Calculated properties

r2SCAN with half a core hole gives an O atom (neighbours Ga at 1.84 Å (which has 4 O), Ga at 1.96 Å (5 O), Zn at 2.02 Å (4 O); 1.92 Å from the defect) at an O vacancy (charge +2; the missing O was bonded to 2 Ga and 1 Zn; nearest metals Ga at 1.9 Å, Ga at 2.0 Å, Zn at 2.2 Å, Zn at 3.1 Å and Ga at 3.2 Å) in amorphous Ga-Zn oxide (Ga:Zn = 1:1) (1 eV broadening, energy scale calibrated to ZnO's measured peak) (remark: such values missed their lab check; a learned potential made the glass) a leading-edge position of the O K-edge XAS at σ_abs = 0.25 Mb of 532.10 eV, a centroid energy of the O K-edge absorption spectrum between 528 and 548 eV of 538.89 eV, a location of the 1st of 3 maxima in the O K-edge absorption cross-section of 536.1 eV, an energy of the 2nd of 3 peaks in the O K-edge XANES of 537.8 eV and an O K-edge absorption peak energy (3rd of 3 peaks) of 545.7 eV.
LAK with a full core hole on r2SCAN geometries gives an O atom (neighbours In at 2.12 Å (which has 5 O), In at 2.15 Å (5 O), In at 2.21 Å (5 O), In at 2.58 Å (7 O)) in amorphous In-Ga oxide (In:Ga = 3:1) (defect-free, quenched sample 5, 1 eV broadening, energy scale calibrated to ZnO's measured peak) (remark: such values missed their lab check; a learned potential made the glass) a leading-edge position of the O K-edge XAS at σ_abs = 0.25 Mb of 530.85 eV, a centroid energy of the O K-edge absorption spectrum between 528 and 548 eV of 538.05 eV, a location of the 1st of 4 maxima in the O K-edge absorption cross-section of 532.2 eV, an energy of the 2nd of 4 peaks in the O K-edge XANES of 536.7 eV, an O K-edge absorption peak energy (3rd of 4 peaks) of 540.5 eV and an O K-edge XAS peak position (4th of 4 peaks) of 543.8 eV.